DFT results

Calculations on a vanadium-on-aluminum substitution in luzonite AlGa3As4 (alloy with an ordered atomic arrangement) with DFT-HSE06 (remark: this method missed its lab check) yield a maximum stable charge state, q_max of 0.00 e and a lowest stable charge state q of -1 e.
Calculations on a platinum-on-lithium substitution in ferroelectric TaLiO3 (#161) with r2SCAN with HSE06 band edges (remark: a further charge may be stable; the carriers may be the host's own; a charge may not be stable) yield a maximum stable charge state, q_max of 6 e.
Calculations on Ge on P's site in GaAl3P4 (P-43m) (an ordered alloy) with DFT-HSE06 (remark: not checked against measurements) yield a maximum stable charge state, q_max of 1 e and a lowest stable charge state q of -1 e.
With DD-RSH-CAM, we obtain for interstitial chlorine in ferroelectric NbLiO3 (remark: a lower state may be missing; the guest may have taken a host atom's site; a further charge may be stable; this method missed its lab check) a maximum stable charge state, q_max of 5 e.
Calculations on interstitial zinc in rhombohedral TiBaO3 with DD-RSH-CAM (remark: a lower state may be missing; a further charge may be stable; this method missed its lab check) yield a maximum stable charge state, q_max of 2 e and a lowest stable charge state q of 0.00 e.
With r2SCAN with HSE06 band edges, we obtain for a cobalt-on-aluminum substitution in AlGa3P4 (#215) (alloy with an ordered atomic arrangement) (remark: this method missed its lab check) a maximum stable charge state, q_max of 1 e.
Calculations on a nickel-on-indium substitution in Al3InP4 (#215) (alloy with an ordered atomic arrangement) with DFT-HSE06 (remark: this method missed its lab check) yield a maximum stable charge state, q_max of 0.00 e.
With r2SCAN with HSE06 band edges, we obtain for interstitial Ti in Al7BN8 (Cm) (an ordered alloy) (remark: a lower state may be missing; a further charge may be stable) a maximum stable charge state, q_max of 4 e and a lowest stable charge state q of -2 e.
With DFT-HSE06, we obtain for interstitial chromium in Si2CN4 (#41) (remark: a lower state may be missing; a further charge may be stable; this method missed its lab check) a maximum stable charge state, q_max of 2 e.
With DD-RSH-CAM, we obtain for a barium-on-aluminum substitution in Al7ScN8 (#8) (ordered alloy, Wyckoff position 2a, coordinated by 4 N at an average distance of 1.91 Å) (remark: a lower state may be missing; a further charge may be stable; this method missed its lab check) a maximum stable charge state, q_max of 3 e and a lowest stable charge state q of -1 e.
With r2SCAN with HSE06 band edges, we obtain for an iridium-on-indium substitution in w-InN (remark: a charge may not be stable; this method missed its lab check) a maximum stable charge state, q_max of 3 e.
Calculations on a calcium-on-antimony substitution in stibnite (Sb2S3) (4c Wyckoff site, 6 S neighbors, mean distance 2.84 Å) with DD-RSH-CAM (remark: a lower state may be missing; this method missed its lab check) yield a maximum stable charge state, q_max of 1 e and a lowest stable charge state q of -1 e.
With DD-RSH-CAM, we obtain for a hydrogen-on-antimony substitution in Al2SbAs (#115) (alloy with an ordered atomic arrangement) (remark: a charge may not be stable) a maximum stable charge state, q_max of 2 e and a lowest stable charge state q of 0.00 e.
With DD-RSH-CAM, we obtain for interstitial Ag in zinc-blende ZnS (F-43m) (remark: a lower state may be missing; a further charge may be stable; this method missed its lab check) a maximum stable charge state, q_max of 1 e and a lowest stable charge state q of -1 e.
Calculations on a bromine-on-phosphorus substitution in In4AsP3 (#215) (alloy with an ordered atomic arrangement) with r2SCAN+rVV10 with HSE06 band edges yield a maximum stable charge state, q_max of 2 e and a lowest stable charge state q of 0.00 e.
Calculations on a cobalt-on-yttrium substitution in YAG (Al5Y3O12) (#230) with DFT-HSE06 (remark: the carriers may be the host's own; a charge may not be stable; this method missed its lab check) yield a maximum stable charge state, q_max of 2 e.